Computed values

GaEt3 adsorbed on a free monolayer of MoS2, with one top S in 16 missing, intact molecule, surface coverage 0.72 nm^-2 by r2SCAN+rVV10 → closest nonbonded contact between adsorbate Ga and surface S 3.05 Å